DFT results

DFT (r2SCAN) gives Ag5 Sn2 Zr1 (Pmm2, No. 25) a DOS near EF (about ±0.2 eV) of 0.426 states/eV per atom.
DFT (PBEsol) predicts that 2H-GaAs has a conduction-band effective mass of 0.03 m₀. Experimentally, GaAs (phase not stated) has an electron mass of 0.067 m_e (Γ minimum).
DFT (PBEsol) predicts that Si2CGe (P3m1) has a softest optical mode frequency at q = 0 (negative if unstable) of 102.8 1/cm.
SevenNet-l3i5 (machine-learned potential) predicts that Ga3 V1 (Pm-3n, No. 223) (remark: not the ground state) has a ΔHf of 0.02 eV/atom.
DFT (PBEsol) predicts that SrLa2TiO6 (R32) has a V/N of 16.9 Å³ per atom.
DFT (PBEsol) gives Mg2CdZn2O5 (Imm2) (remark: without LO-TO splitting) a highest phonon wavenumber at q = 0 (without LO–TO splitting) of 588 1/cm.
r2SCAN+SOC predicts that ordered HgS0.75Se0.25 (P3m1, No. 156) has a calculated energy gap of 0.00 eV.
RPBE predicts that Ge1 Ni6 Pt2 Si7 (Pm, No. 6) (at p = 5 GPa) has a calculated energy gap of 0.00 eV.
DFT (r2SCAN) gives Mg5 Pb1 S3 Se3 (Cm, No. 8) (at p = 4 GPa) a calculated energy gap of 2.44 eV.
SCAN predicts that a sheet of Bi2Te3 has a valence band maximum below the vacuum level of 5.52 eV.
DFT (PBE) gives Au1 Cl6 Cs2 In1 (P4/mmm, No. 123) (remark: doubtful) a DOS near EF (about ±0.2 eV) of 0.088 states/eV per atom.
DFT (PBEsol) gives Nb3 Se6 V1 (P6_322, No. 182) (+0.75% uniaxial strain parallel to [1-100]) a mean transverse normal strain of -0.176 %.